A neutral Mg vacancy (site 1 of 2) in MgZn2O3 in R3 (24-atom cell, from the pure elements) was studied in PBEsol, where its formation enthalpy equals 8.22 eV.
Within SevenNet-l3i5 (machine-learned potential), neutral Mg(Zn) (site 2 of 3) in MgZnO2 in C2 (36 atoms per supercell, pure elements as reference) is found to have a formation enthalpy of -2.32 eV.
Neutral O(i) in TaB in Fm-3m (32-site supercell, μ_Ta at the Ta-rich limit) was studied in PBEsol, where its formation enthalpy equals 1.30 eV.
Neutral V(Nb) in Ta2Nb2CuAgAl10 in I4/mmm (32 atoms per supercell, pure elements as reference) was studied in PET-MAD-S 1.6 (machine-learned potential), where its formation enthalpy equals 2.39 eV.